interstitial hafnium close to the interface of m-HfO2(001) with amorphous SiO2, depth of 1.1 Å in amorphous SiO2 from interface 2, 5 O neighbor(s) in charge state +4, 6 O neighbor(s) in charge state -2
functional: TASK
remark: one site in one model; a metastable level in HSE06; includes a wider rearrangement of the stack; the defect moves or rebonds away from this site; not converged with the cell's size; the same calculation in HSE06 missed its lab check
transition level above valence band of monoclinic HfO2 (+4/+3): 4.28 eV